Calculated properties

orthorhombic Cs3VO4 in #62; DFT-HSE06; magnetic moment: 0.00 μB per atom
orthorhombic MnAlSi in #43; DFT-HSE06 (remark: without spin-orbit coupling); complexity factor of the electrons in HSE06: 3.5; electron mass in HSE06, in the lightest direction: 0.21 mₑ; electron mass in HSE06, in the heaviest direction: 1.47 mₑ; least vertical distance from the electrons' band to the next, near its edge, in HSE06: 0.79 eV; assured complexity factor of the electrons in HSE06: 3.5; assured density-of-states mass of the electrons in HSE06: 1.05 mₑ